Compound	Theory	Remark	Result
interstitial H in amorphous InGaZnO4 of low density (4.75 g/cm³)	HISS + transition-state theory with r²SCAN prefactors	a learned potential made the glass; the activation energy is too high, to judge by measurements	standard deviation over samples of the activation energy of the defect's diffusivity (charge +1, 100 to 400 °C) 0.24 eV
V_O in a-In-Ga-Zn-O (In:Ga:Zn = 3:1:1)	HSE06 (relaxed in HSE06) + transition-state theory with r²SCAN prefactors	a learned potential made the glass; not checked against measurements	standard deviation over samples of the activation energy of the defect's diffusivity (charge +2, 100 to 400 °C) 0.36 eV
H_i defect in amorphous In-Ga-Zn oxide, cation ratio In:Ga:Zn = 1:3:2	DD-PBE0 + transition-state theory with r²SCAN prefactors	a learned potential made the glass; the activation energy is too high, to judge by measurements	standard deviation over samples of the activation energy of the defect's diffusivity (charge +1, 100 to 400 °C) 0.21 eV
V_O in a-In-Ga-Zn-O (In:Ga:Zn = 1:4:1)	HSE06 + transition-state theory with r²SCAN prefactors	a learned potential made the glass; not checked against measurements	standard deviation over samples of the activation energy of the defect's diffusivity (charge +2, 100 to 400 °C) 0.37 eV
H_i defect in amorphous In-Ga-Zn oxide, cation ratio In:Ga:Zn = 4:2:3	DD-PBE0 + transition-state theory with r²SCAN prefactors	a learned potential made the glass; the activation energy is too high, to judge by measurements	standard deviation over samples of the activation energy of the defect's diffusivity (charge +1, 100 to 400 °C) 0.18 eV
interstitial H in amorphous In-Ga oxide (In:Ga = 1:5)	HISS + transition-state theory with r²SCAN prefactors	a learned potential made the glass; the activation energy is too high, to judge by measurements	standard deviation over samples of the activation energy of the defect's diffusivity (charge +1, 100 to 400 °C) 0.18 eV
interstitial H in amorphous In-Ga oxide (In:Ga = 1:1)	DD-PBE0 + transition-state theory with r²SCAN prefactors	a learned potential made the glass; the activation energy is too high, to judge by measurements	standard deviation over samples of the activation energy of the defect's diffusivity (charge +1, 100 to 400 °C) 0.12 eV
interstitial H in non-crystalline In-Ga oxide of metal ratio In:Ga = 2:1	HISS + transition-state theory with r²SCAN prefactors	a learned potential made the glass; the activation energy is too high, to judge by measurements	standard deviation over samples of the activation energy of the defect's diffusivity (charge +1, 100 to 400 °C) 0.18 eV
H_i defect in amorphous In-Ga-Zn oxide, cation ratio In:Ga:Zn = 1:3:6	r²SCAN + transition-state theory	a learned potential made the glass; the activation energy is too high, to judge by measurements	standard deviation over samples of the activation energy of the defect's diffusivity (charge +1, 100 to 400 °C) 0.13 eV
interstitial H in amorphous In-Ga-Zn oxide (In:Ga:Zn = 2:1:1)	HSE06 (relaxed in HSE06) + transition-state theory with r²SCAN prefactors	a learned potential made the glass; the activation energy is too high, to judge by measurements	standard deviation over samples of the activation energy of the defect's diffusivity (charge +1, 100 to 400 °C) 0.23 eV
oxygen vacancy in amorphous In–Zn–O (In:Zn = 2:1)	HISS + transition-state theory with r²SCAN prefactors	a learned potential made the glass; not checked against measurements	standard deviation over samples of the activation energy of the defect's diffusivity (charge +2, 100 to 400 °C) 0.21 eV
H_i defect in amorphous In-Ga-Zn oxide, cation ratio In:Ga:Zn = 1:1:4	r²SCAN + transition-state theory	a learned potential made the glass; the activation energy is too high, to judge by measurements	standard deviation over samples of the activation energy of the defect's diffusivity (charge +1, 100 to 400 °C) 0.14 eV
amorphous In2O3 containing an H_i defect	HSE06 + transition-state theory with r²SCAN prefactors	a learned potential made the glass; the activation energy is too high, to judge by measurements	standard deviation over samples of the activation energy of the defect's diffusivity (charge +1, 100 to 400 °C) 0.09 eV
interstitial H in non-crystalline In-Zn oxide of metal ratio In:Zn = 5:1	r²SCAN + transition-state theory	a learned potential made the glass; the activation energy is too high, to judge by measurements	standard deviation over samples of the activation energy of the defect's diffusivity (charge +1, 100 to 400 °C) 0.16 eV
V_O in a-In-Ga-Zn-O (In:Ga:Zn = 3:1:2)	HSE06 + transition-state theory with r²SCAN prefactors	a learned potential made the glass; not checked against measurements	standard deviation over samples of the activation energy of the defect's diffusivity (charge +2, 100 to 400 °C) 0.24 eV
H_i defect in amorphous In-Ga-Zn oxide, cation ratio In:Ga:Zn = 3:2:1	HISS + transition-state theory with r²SCAN prefactors	a learned potential made the glass; the activation energy is too high, to judge by measurements	standard deviation over samples of the activation energy of the defect's diffusivity (charge +1, 100 to 400 °C) 0.21 eV